| crystal | symmetry | theory | result |
|---|---|---|---|
| La₃Pt₇Ag₂ | R-3m | r²SCAN | dNN(Pt–Pt) 2.72 angstrom; Pt–Ag nearest-neighbor distance 2.78 angstrom; La–Pt nearest-neighbor distance 3.12 angstrom; La–Ag nearest-neighbor distance 3.19 angstrom |
| C9H14Cl6N2O4 | P21 | r2SCAN+rVV10 | H–N nearest-neighbor distance 1.04 angstrom; C–H nearest-neighbor distance 1.09 angstrom; C–O nearest-neighbor distance 1.24 angstrom; dNN(C–C) 1.51 angstrom; C–Cl nearest-neighbor distance 1.77 angstrom |
| Cr(HSeO₃)(SeO₃)·2H₂O | Pc | r2SCAN+U+rVV10 | H–O nearest-neighbor distance 0.98 angstrom; Se–O nearest-neighbor distance 1.69 angstrom; Cr–O nearest-neighbor distance 1.95 angstrom |
| KGdMnTe₃ | Cmcm | r2SCAN+rVV10 | Mn–Te nearest-neighbor distance 2.69 angstrom; Gd–Te nearest-neighbor distance 3.11 angstrom; K–Te nearest-neighbor distance 3.53 angstrom |